We ran LAK ΔSCF on r2SCAN geometries on an In atom (neighbours O at 2.12, 2.15, 2.20, 2.21 and 2.30 Å; nearest metal In at 3.16 Å; 3.34 Å from the defect) at an O vacancy (charge +2; the missing O was bonded to 3 In; nearest metals In at 2.0 Å, In at 2.3 Å, In at 2.7 Å, In at 3.2 Å and In at 3.3 Å) in amorphous ternary oxide containing indium and zinc in a mole ratio of 5 to 1 (remark: not checked against measurements; a learned potential made the glass; without the cell's charged background, about 0.2 eV higher per unit of positive charge) and found that its core-level In 3d binding-energy shift (relative to its element's mean in the defect-free film) is 0.54 eV.
When a stack of α-In2Se3-type In2S3 (fourfold side up), α-In2Se3-type In2S3 (fourfold side down) and α-In2Se3-type In2S3 (fourfold side down) (bottom to top) in AcBbA BaAcB AbBcA stacking (bottom-up stacking notation, uppercase anions) is calculated with LDA (remark: not checked against measurements; rough, as the gap is nearly or fully closed), the mean electrostatic potential at layer 2's atoms minus layer 1's (from the bottom) is 125.6 mV and the mean electrostatic potential at layer 3's atoms minus layer 2's (from the bottom) is -1243.2 mV.
When iridium substituting for silicon in low quartz (SiO₂) (spin state with total moment 2 μB for defect charge -1 and 1 μB for defect charge -2) is calculated with HSE06 (remark: from an extrapolated curve; such barriers missed their lab check, and real ones can be far lower), the classical capture barrier from the configuration-coordinate curves (electron capture at charge -1) is 0.01 eV.
When the reaction RuO(cymene)* → Ru(cymene)* + O* on Ru(10-15) (cymene: p-cymene) is calculated with rev-vdW-DF2 (remark: this method missed its lab check; a bond is so stretched that an adsorbate may be little more than its pieces; the barrier may be far too high, as the path may not begin at the reactant's lowest pose), the activation barrier from the adsorbed reactant is 0.49 eV.
When a vacant hafnium site in monoclinic HfO₂ (spin state with total moment 1 μB for defect charge +1 and 0 μB for defect charge 0) is calculated with DD-r2SCAN (remark: the same atoms are lower as another defect; such values missed their lab check), the emission width at 0 K (electron capture at charge +1) is 0.60 eV.
We ran ωB97X-D3(BJ) on the transition state of the gas-phase oxidative addition RhCl(CO)2 + SiH2Cl2 → Rh(SiH2Cl)Cl2(CO)2 (singlet path) and found that its Si-Cl distance (breaking bond) is 2.26 Å, its Si-Cl Mayer bond order (breaking bond) is 0.73, its Rh-Si distance (forming bond) is 2.57 Å, its Rh-Si Mayer bond order (forming bond) is 0.41, its Rh-Cl distance (forming bond) is 2.35 Å and its Rh-Cl Mayer bond order (forming bond) is 0.55.
We ran harmonic transition-state theory on r2SCAN+rVV10//rev-vdW-DF2 on the formation of Al(N(CH₃)₂)* and H* from AlH(N(CH₃)₂)* on the (110) face of molybdenum (remark: the same calculation in rev-vdW-DF2 missed its lab check on barriers; a bond is so stretched that an adsorbate may be little more than its pieces) and found that its log10 of the forward rate constant in s⁻¹ (200 °C) is 12.8, its log10 of the forward rate constant in s⁻¹ (300 °C) is 12.9 and its log10 of the forward rate constant in s⁻¹ (400 °C) is 12.9.
We ran rev-vdW-DF2 on the band of the Si-O stretch of O bonded to Ge and Si (mixed with the Ge-O stretch of O bonded to Ge and Si; one mode per cell) at the reacting site after the step O-H* + SiMe3(NMe2) → O-SiMe3* + HNMe2 on fully passivated Ge(100)-2×1 with one OH on each dimer atom along one side of the row and one H on each along the other (simulation cell of 1.3 nm²) (remark: the product may have lower forms) and found that its mean length of the stretching bonds is 1.684 Å.
We ran ωB97M-V//ωB97X-D3(BJ) on the gas-phase ion-pair formation e⁻ + Rh(EtCp)(C2H4)2 → Rh(C2H4)2⁺ + EtCp⁻ + e⁻ (remark: not checked against measurements; a ground state's spin is unsure) and found that its thermochemical threshold energy at 0 K is 8.64 eV.
We ran PBEsol on HSE06 geometries on a vacant yttrium site in C-type Y₂O₃ (charge +2, spin 3/2, on the Y site with 6 O at a mean 2.28 Å, about C2 symmetry, nucleus: O with 3 Y at 2.28 to 2.40 Å, with the most spin, mean of 2 alike) (remark: the state is in doubt; the ground state is unsure) and found that its isotropic ¹⁷O hyperfine coupling a is -7.04 MHz, its axial ¹⁷O hyperfine coupling b (A∥ = a + 2b) is -28.4 MHz, its quadrupole coupling eQVzz/h of ¹⁷O is -10.7 MHz and its net spin on the atom (in its Voronoi cell) is 0.619 electrons.
We ran r²SCAN on AlN (wurtzite), Si content 12.5% of cation sites, compensating cation vacancies 4.17% of cation sites (single-domain, fully relaxed Al₄₀Si₆N₄₈ supercell, one special quasi-random structure) (remark: not checked against measurements) and found that its piezoelectric constant e33 is 1.45 C/m², its piezoelectric constant e31 is -0.52 C/m², its piezoelectric constant e15 is -0.30 C/m² and its piezoelectric constant e31,f of a clamped film is -0.92 C/m².
We ran r²SCAN on an In atom (bonded to 5 O; 3.71 Å from the defect) at interstitial H (charge -1; as H on metal; nearest metals Zn at 1.6 Å, Zn at 1.7 Å, Ga at 2.5 Å, Ga at 2.8 Å and In at 3.5 Å) in amorphous InGaZnO₄ (remark: not checked against measurements; a learned potential made the glass; usually not the lowest form at this charge; includes a lasting rearrangement of the glass; without the cell's charged background, about 0.2 eV higher per unit of positive charge; with the core hole its sign may differ) and found that its initial-state In 1s binding-energy shift (relative to its element's mean in the defect-free film) is -0.17 eV and its initial-state In 1s binding-energy shift (relative to the same atom without the defect) is -0.09 eV.
We ran HSE06 on r2SCAN+rVV10 geometries on an isolated slab with 8 metal-atom layers built from bulk P42/nmc ZrO₂ in the (100) orientation (top and bottom surfaces each with 3 O swapped for as many NH per 37 Å², Miller indices of the 3.6 × 3.6 × 5.2 Å cell) (remark: not checked against measurements; it may have no barrier to the lower form; only metastable) and found that its surface energy (mean of both faces, relative to the crystal and free NH3 and H2O at 0 K) is 2.6 J/m2 and its energy relative to the bulk monoclinic (P21/c) phase and free NH3 and H2O at 0 K is 854.9 meV per cation.
We ran r²SCAN on one N atom replacing O in a W(110)/m-HfO₂(010)/W(110) heterostructure enriched in O by 5.6 atoms/nm² (1.7 Å from the outermost atomic plane of the electrode at interface 1, coordinated by 2 Hf and 2 W, 9.4×10¹³ cm⁻²) (remark: one site in one model) and found that its number of Bader electrons that the electrode gains from the defect is -0.30, its length of the N atom's shortest bond, to W is 2.03 Å and its Bader charge of the N atom is -1.60 e.
We ran CCSD(T)//PBE0-D3(BJ) on the gas-phase reaction TiF4 + H2O → TiF3(OH) + HF (remark: not checked against measurements) and found that its reaction enthalpy at 298 K is 33.9 kJ/mol.
We ran r²SCAN on C on S's site in 2H-MoS2 (P63/mmc) (2H polytype, at the measured lattice, charge 0, C3v symmetry) and found that its mean distance from C to 3 Mo neighbours (for the defect's C) is 2.015 Å and its net spin moment is 0 μB.
We ran r2SCAN + Landauer transport on hydrogen at a Σ3 (112)[11̄0] symmetrical tilt grain boundary in face-centered cubic copper (interstitial impurity, 3.19 impurity atoms per nm²) (remark: this method missed its lab check on pure metals' clean boundaries; may not be converged) and found that its specific resistance added to the clean boundary's is 0.082 fΩ m², its specific resistance is 0.187 fΩ m², its mean electron reflection probability is 17.4 % and its Landauer conductance per area is 0.9311 ×10¹⁵ S/m².
When gaseous TaCl4I⁺ (doublet, cation of: tetrachloroiodotantalum) is calculated with ωB97X-D3(BJ), the largest Cl-Ta-I angle is 126 degrees.
We ran HSE06-D3(BJ)//r2SCAN+rVV10 on the reaction O-H* + AlMe2(OiPr) → O-AlMe2* + iPrOH (AlMe2(OiPr) = isopropoxodimethylaluminium) at a full inhibitor layer of aniline (bound by aniline + OH* → C6H6N* + H2O; 4.5 per nm²) on a-Al₂O₃ slab with 7.2 surface OH per nm² (supercell area of 1.11 nm²) (remark: not checked against measurements; one patch of a glass that a learned potential made; the slab has a lower form) and found that its reaction energy (from the separated reactants to the adsorbed products) is -0.73 eV and its reaction energy (from the separated reactants to the separated products) is -0.72 eV.
We ran LAK on r2SCAN geometries on 3C-SiC:N (F-43m, [N] = 1.5×10²¹ cm⁻³, 3.12% of C sites) (periodic dopants in the neutral charge state, lattice vectors of the r2SCAN-relaxed undoped host, spin-orbit effects omitted) (remark: not checked against measurements) and found that its dopant scattering potential for electrons (rms matrix element times cell volume, between states 1.44 Å⁻¹ apart and 0.00 eV from the band edge) is 41 eV Å³.
We ran binary-encounter-Bethe (BEB) theory on Hartree-Fock orbitals with an ωB97M-V threshold on gaseous MoO2(acac) (name: (acetylacetonato)dioxomolybdenum) (remark: not checked against measurements; Hartree-Fock's electronic state may differ from DFT's) and found that its electron-impact ionization rate coefficient (Maxwellian electrons, kT = 2 eV) is 3.3e-16 m³/s, its electron-impact ionization rate coefficient (Maxwellian electrons, kT = 3 eV) is 2.6e-15 m³/s, its electron-impact ionization rate coefficient (Maxwellian electrons, kT = 5 eV) is 1.8e-14 m³/s and its electron-impact ionization rate coefficient (Maxwellian electrons, kT = 10 eV) is 1.1e-13 m³/s.
We ran r2SCAN+rVV10 on antipolar orthorhombic (Pbca) HfO2 with Ce on 6.25% of the cation sites (stress-free, one quasi-random Hf30Ce2O64 cell) and found that its volume per cation site is 33.38 Å³.
We ran ωB97M-V//ωB97X-D3(BJ) on gaseous AlCl2(OiPr) (name: dichloro(isopropoxo)aluminium) (remark: not checked against measurements) and found that its vertical ionization energy is 10.68 eV, its adiabatic ionization energy is 9.80 eV, its adiabatic electron affinity is 0.82 eV and its anion vertical detachment energy is 2.20 eV.
When Zn/Ta co-substituted wurtzite AlN with cation-site fractions of 25% Zn and 12.5% Ta (stress-free, Al₃₀Zn₁₂Ta₆N₄₈ SQS supercell, one configuration) is calculated with LDA (remark: not checked against measurements), the lattice constant a is 3.165 Å and the lattice constant c is 5.032 Å.
When perovskite SrTiO3 with 1 La for Sr and 1 Al for Ti in 4 formula units (lowest arrangement found, (110) film at -2% biaxial strain, space group Pm, pseudocubic axes a ≤ b, single domain at 0 K and fixed strain) is calculated with r2SCAN+rVV10 with PBEsol's Born charges and ε∞ (remark: this method missed its lab check; for one orientation of the dopants; the cell is polar, so this may be a frozen ferroelectric's response; its symmetry isn't settled; r2SCAN+rVV10 missed a lab check of how strain shifts anatase's soft mode; omits the quantum motion that keeps real SrTiO3 non-polar), the polarization induced by 1 MV/cm (normal to the film, in the softer sense) is 5.94 μC/cm² and the energy density stored at 1 MV/cm (normal to the film, in the softer sense) is 2.89 J/cm³.
We ran r2SCAN+rVV10 on HF adsorbed on hydroxylated hexagonal La2O3(0001), with 10.0 OH per nm² (coverage 0.83 per nm², intact) (remark: one of several forms of this termination; the surface is metastable, as it has a lower form; at best metastable, as a reacted form is lower in r2SCAN+rVV10) and found that its deformation energy of the surface is 0.20 eV, its deformation energy of the adsorbate is 0.50 eV, its interaction energy of the deformed adsorbate and surface is -1.78 eV, its nonlocal dispersion term of the adsorption energy is -0.06 eV, its zero-point energy change on adsorption is 0.04 eV and its highest harmonic wavenumber of the adsorbate is 1619 cm-1.
When a free pair of neutral lithium and bismuth atoms (zero of energy at infinitely separated atoms, lowest electronic state obtained) is calculated with scalar-relativistic Hartree-Fock (remark: not checked against measurements; lacks spin-orbit coupling, which matters here), the interaction energy (2.2 Å apart) is 0.303 eV and the interaction energy (2.4 Å apart) is -0.236 eV.
When an O atom (bonded to 2 In and 1 Ga; 2.60 Å from the defect) at an O vacancy (charge +2; the missing O was bonded to 4 In; nearest metals In at 2.0 Å, In at 2.2 Å, In at 2.5 Å, Ga at 3.2 Å and In at 3.5 Å) in amorphous ternary oxide containing indium and gallium in a mole ratio of 1 to 2 is calculated with HSE06 on r2SCAN geometries (remark: such values missed their lab check; a learned potential made the glass; includes a lasting rearrangement of the glass), the quadrupole coupling C_Q of ¹⁷O is 4.98 MHz.
We ran r²SCAN on O vacancy (V_O) in an MIM stack of amorphous SiO₂ with TiN(001) electrodes, 1.7 more O atoms/nm² (1.9 Å from the outermost atomic plane of the electrode at interface 2, coordinated by 1 Si and 1 Ti, 8.6×10¹³ cm⁻²) (remark: one site in one model; not checked against measurements) and found that its formation energy at the electrode's Fermi level (against O2 molecules) is 5.19 eV, its scavenging energy to move this site's O into the electrode (negative if favourable) (on an inner site of the electrode's N, which is pushed towards the interface or into it) is 3.31 eV, its scavenging energy to move this site's O into the electrode (negative if favourable) (in a vacancy of N that the electrode already has) is 0.50 eV and its energy to move this site's O to the nearer interface (negative if favourable) is 0.90 eV.
We ran rev-vdW-DF2 on the reaction Al(C2H5)2(Cp)* → Al(C2H5)2* + (Cp)* on Al/Rh-terminated RhAl(110) (remark: this method missed its lab check) and found that its activation barrier from the adsorbed reactant is 0.66 eV and its energy of the transition state relative to the gas-phase reactant is -1.93 eV.
We ran PBE0-D3(BJ)/SMD//B3LYP-D4 on the reaction H₂O₂ + Ge(OH)₃(SGeH₃) → Ge(OH)₃(OOH) + SH(GeH₃) in aqueous solution (1 mol dm⁻³ in pure water, undissociated forms, no explicit solvent) (remark: checked against only a few measurements) and found that its Gibbs energy of reaction at 25 °C is 31.0 kJ/mol.
When a complex of chlorine substituting for sulfur and a vacant sulfur site in 2H-WS₂ (P6₃/mmc) (2H structure, lattice parameters fixed at measured values, net charge -1) is calculated with r²SCAN (remark: such values missed their lab check, which had only other elements), the initial-state W 4f binding-energy shift from the perfect crystal (mean over 2 atoms 1.7 Å from the defect's centre) is -0.64 eV, the initial-state W 4f binding-energy shift from the perfect crystal (one atom 1.8 Å from the defect's centre) is -0.95 eV, the initial-state S 2p binding-energy shift from the perfect crystal (mean over 4 atoms 3.4 Å from the defect's centre) is -0.56 eV, the initial-state S 2p binding-energy shift from the perfect crystal (mean over 4 atoms 3.5 Å from the defect's centre, the 3rd highest in value of 3 sorts there) is -0.46 eV, the initial-state S 2p binding-energy shift from the perfect crystal (mean over 2 atoms 3.5 Å from the defect's centre, the 2nd highest in value of 3 sorts there) is -0.39 eV and the initial-state S 2p binding-energy shift from the perfect crystal (mean over 2 atoms 3.5 Å from the defect's centre, the highest in value of 3 sorts there) is -0.33 eV.